According to r²SCAN, intermetallic YIn7 (Fm-3m, No. 225) has a formation energy of -0.22 eV per atom. According to r²SCAN, the barium zinc oxide BaZn2O3 (Immm, No. 71) has a density of 6.59 g/cm³ and a cohesive energy of 4.28 eV/atom. At the r²SCAN level, RbAgPS3 (P-1, No. 2) shows a formation energy of -0.72 eV per atom. At the r2SCANh level, the thallium tantalum oxide TlTaO4 (P2/c, No. 13) shows an electronic permittivity of 5.04, a lowest optical vibration at Γ of 85 cm⁻¹ and a highest vibration at Γ, with the longitudinal shift of 804 cm⁻¹.